r²SCAN+rVV10 predicts that HfMoP [P-62m] has a bulk modulus B of 220 GPa.